AuO [I4_1/a] was studied in r2SCAN meta-GGA, where its lattice constant a equals 6.821 Å, its lattice constant c equals 9.818 Å, its density equals 12.39 g/cm³, its mean distance to the nearest neighbour equals 2.026 Å and its shortest distance between two atoms equals 2.017 Å. Zn substituting for Ga in Fe4GaAl5 [P4/mmm] (1 in 4) was studied in DFT (PBEsol), where its lattice constant a equals 2.904 Å, its lattice constant c equals 14.48 Å, its mean distance from the doped site to its 14 nearest neighbours equals 2.813 Å and its change in volume per atom equals -0.253 %. A substitutional Mg impurity at the P site (MgP) in silver orthothiophosphate [Pmn2_1] (1 of 4 replaced) was studied in r2SCAN meta-GGA, where its lattice constant a equals 7.706 Å, its lattice constant b equals 6.787 Å, its lattice constant c equals 6.667 Å, its mean distance from the doped site to its 4 nearest neighbours equals 2.404 Å and its change in volume per atom equals 1.520 %. Within r2SCAN meta-GGA, Ba3MnSb2O6 [P-3] is found to have a lattice constant a of 5.868 Å and a lattice constant c of 7.010 Å. A substitutional Co impurity at the vanadium site (Co_V) in magnesium orthovanadate [Cmce] (1 of 4 replaced) was studied in HSE06 hybrid DFT, where its lattice constant a equals 6.039 Å, its lattice constant b equals 11.38 Å, its lattice constant c equals 8.262 Å, its mean distance from the doped site to its 4 nearest neighbours equals 1.683 Å and its change in volume per atom equals -0.754 %. Mg substituting for Zn (8-fold site) in Ru9Zn7Sb8 [Fm-3m] (1 in 7) was studied in r2SCAN meta-GGA, where its lattice constant a equals 11.94 Å, its mean distance from the doped site to its 8 nearest neighbours equals 2.578 Å and its change in volume per atom equals 0.854 %. A substitutional Y impurity at the Sc site (YSc) (6-fold site) in C3NS3Sc8 [R-3m] (1 of 16 replaced) was studied in r2SCAN meta-GGA, where its lattice constant a equals 6.844 Å, its lattice constant c equals 17.67 Å, its mean distance from the doped site to its 6 nearest neighbours equals 2.538 Å and its change in volume per atom equals 1.907 %. Within r2SCAN meta-GGA, a substitutional Pb impurity at the Ge site (PbGe) in stannite CZGeS [I-42m] (1 of 4 replaced) is found to have a lattice constant a of 5.328 Å, a lattice constant c of 10.72 Å, a mean distance from the doped site to its 4 nearest neighbours of 2.534 Å and a change in volume per atom of 2.751 %. Cl substituting for S (site 1 of 3) in BaLaCuS3 [Pnma] (1 in 24) was studied in r2SCAN meta-GGA, where its lattice constant a equals 11.38 Å, its lattice constant b equals 4.234 Å, its lattice constant c equals 11.85 Å, its mean distance from the doped site to its nearest neighbour equals 2.852 Å and its change in volume per atom equals 0.073 %. A substitutional Au impurity at the Mg site (AuMg) in CdMgSSe [P4/mmm] (1 of 8 replaced) was studied in DFT (PBEsol), where its lattice constant a equals 3.871 Å, its lattice constant c equals 5.424 Å, its mean distance from the doped site to its 6 nearest neighbours equals 2.713 Å and its change in volume per atom equals 0.829 %. GeSiO4 [I-4] was studied in r2SCAN meta-GGA, where its lattice constant a equals 4.961 Å and its lattice constant c equals 7.441 Å. A substitutional Zn impurity at the Mg site (ZnMg) (site 2 of 2) in dimagnesium silicate [P-3m1] (1 of 12 replaced) was studied in HSE06 hybrid DFT, where its lattice constant a equals 5.951 Å, its lattice constant c equals 4.783 Å, its mean distance from the doped site to its 6 nearest neighbours equals 2.105 Å and its change in volume per atom equals 0.281 %. Within r2SCAN meta-GGA, HfNi4Al3 [R-3m] is found to have a lattice constant a of 4.149 Å and a lattice constant c of 20.66 Å. GaPRb [C2/m] was studied in r2SCAN meta-GGA, where its lattice constant a equals 10.65 Å, its lattice constant b equals 3.983 Å and its lattice constant c equals 8.359 Å. A 2D sheet of NbS5TeW2 was studied in r2SCAN meta-GGA, where its lattice constant a equals 3.312 Å, its lattice constant b equals 17.14 Å and its height between the outermost atoms equals 3.532 Å. A substitutional W impurity at the Pd site (WPd) in pyrite-type palladium diselenide (1 of 8 replaced) was studied in r2SCAN meta-GGA, where its lattice constant a equals 6.215 Å, its mean distance from the doped site to its 6 nearest neighbours equals 2.509 Å and its change in volume per atom equals -1.050 %.